Computed values

| Crystal | Symmetry | Functional | Result |
|---|---|---|---|
| Ca1 Cl6 Mn1 Rb1 | C2, no. 5 | r2SCAN+U+rVV10 | electron density-of-states effective mass 8.3 mₑ; effective density of states in the conduction band at room temperature 6e+20 cm⁻³; CB1–CB2 separation within the CBM spin channel 4.64 eV; absolute energy difference between the majority- and minority-spin conduction band edges 2.61 eV; m_h 16 mₑ; DOS effective mass m*_DOS (holes) 11 mₑ |
| Ag1 Bi5 Sr8 | I-4, no. 82 | r2SCAN+rVV10 | electron density-of-states effective mass 8.7 mₑ; effective density of states in the conduction band at room temperature 6.5e+20 cm⁻³; ΔE to next CB 0.10 eV; m_h 1.1 mₑ; DOS effective mass m*_DOS (holes) 2.6 mₑ; N_v at room temperature 1.1e+20 cm⁻³ |
| Br2 I4 Rb2 Th1 | C2/m, no. 12 | r2SCAN+rVV10 | electron density-of-states effective mass 4.4 mₑ; effective density of states in the conduction band at room temperature 2.3e+20 cm⁻³; ΔE to next CB 0.00 eV; m_h 1.2 mₑ; DOS effective mass m*_DOS (holes) 2.1 mₑ; N_v at room temperature 7.7e+19 cm⁻³ |
| Li3 Pb2 S6 U1 | C2/m, no. 12 | r²SCAN | electron density-of-states effective mass 8.9 mₑ; effective density of states in the conduction band at room temperature 6.6e+20 cm⁻³; CB1–CB2 separation within the CBM spin channel 0.01 eV; m_h 1.8 mₑ; DOS effective mass m*_DOS (holes) 1.4 mₑ; N_v at room temperature 4.2e+19 cm⁻³ |
| C2H3KN10O3 | P21/c, no. 14 | r2SCAN+rVV10 | electron density-of-states effective mass 15 mₑ; effective density of states in the conduction band at room temperature 1.4e+21 cm⁻³; ΔE to next CB 0.00 eV; m_h 7.9 mₑ; DOS effective mass m*_DOS (holes) 6.8 mₑ; N_v at room temperature 4.4e+20 cm⁻³ |
| palladium(II) metaarsenate | P-31m, no. 162 | r²SCAN | electron density-of-states effective mass 8.1 mₑ; effective density of states in the conduction band at room temperature 5.7e+20 cm⁻³; CB1–CB2 separation within the CBM spin channel 0.14 eV; m_h 5.0 mₑ; DOS effective mass m*_DOS (holes) 15 mₑ; N_v at room temperature 1.4e+21 cm⁻³ |
| BaC4O4 | I4/mcm | r²SCAN | electron density-of-states effective mass 9.4 mₑ; effective density of states in the conduction band at room temperature 7.2e+20 cm⁻³; ΔE to next CB 0.00 eV; m_h 2.9 mₑ; DOS effective mass m*_DOS (holes) 7.3 mₑ; N_v at room temperature 4.9e+20 cm⁻³ |
| C16H16ClMnN2O3 | P21, no. 4 | r2SCAN+rVV10 | electron density-of-states effective mass 16 mₑ; effective density of states in the conduction band at room temperature 1.5e+21 cm⁻³; CB1–CB2 separation within the CBM spin channel 0.15 eV; DOS effective mass m*_DOS (holes) 18 mₑ; N_v at room temperature 1.8e+21 cm⁻³; separation of the two highest valence bands in the VBM spin channel 0.39 eV |
| CH3CeO7S | P41, no. 76 | r2SCAN+U | electron density-of-states effective mass 45 mₑ; effective density of states in the conduction band at room temperature 7.5e+21 cm⁻³; CB1–CB2 separation within the CBM spin channel 0.00 eV; absolute energy difference between the majority- and minority-spin conduction band edges 0.74 eV; DOS effective mass m*_DOS (holes) 25 mₑ; N_v at room temperature 3.2e+21 cm⁻³ |
| Al1 H6 Na1 Sr1 | F-43m, no. 216 | r²SCAN | electron density-of-states effective mass 1.1 mₑ; effective density of states in the conduction band at room temperature 3e+19 cm⁻³; ΔE to next CB 1.83 eV; m_h 0.69 mₑ; DOS effective mass m*_DOS (holes) 1.5 mₑ; N_v at room temperature 4.5e+19 cm⁻³ |
| Am1 Br6 Fr2 Li1 | Fm-3m, no. 225 | r2SCAN+rVV10 | electron density-of-states effective mass 2.7 mₑ; effective density of states in the conduction band at room temperature 1.1e+20 cm⁻³; CB1–CB2 separation within the CBM spin channel 3.52 eV; absolute energy difference between the majority- and minority-spin conduction band edges 2.68 eV; m_h 3.4 mₑ; DOS effective mass m*_DOS (holes) 6.4 mₑ |
| Ca1 F6 Ni1 | R-3, no. 148 | r2SCAN+U | electron density-of-states effective mass 17 mₑ; effective density of states in the conduction band at room temperature 1.8e+21 cm⁻³; ΔE to next CB 0.00 eV; m_h 6.1 mₑ; DOS effective mass m*_DOS (holes) 15 mₑ; N_v at room temperature 1.5e+21 cm⁻³ |